Calculated properties

Formula; Case; Theory; Remark; log10(r/s⁻¹) for barrier crossing per vacant site from the gas at 1 Torr and 250 °C; log10(r/s⁻¹) for barrier crossing per vacant site from the gas at 1 Torr and 600 °C; log10 of the rate constant in s⁻¹ for passage from the adsorbed state through the TS at 25 °C; log10 of the rate constant in s⁻¹ for passage from the adsorbed state through the TS at 250 °C; log10 of the rate constant in s⁻¹ for passage from the adsorbed state through the TS at 600 °C
a-SiO2 (4.1 OH/nm²); "etch step (*O)SiF3 + NH3(g) → *OH + SiF3(NH2)(g) (NH3 breaking the last Si-O back bond; once the site has reacted with 2 HF), initial d(Si-F) = 1.56, 1.57, 1.57 Å and d(Si-O) = 1.60 Å at the reacting Si, 1.60 Å bond broken, cell area 1.45 nm²"; transition-state theory on HSE06-D3(BJ)//r2SCAN+rVV10 with a CCSD(T) cluster correction; "r2SCAN+rVV10 missed its lab check on barriers; a higher saddle may lie on the way; one patch of a glass that a learned potential made; one site of one small amorphous model; the surface is metastable, as it has a lower form"; -8.0; -4.1; -15.9; -3.4; 3.2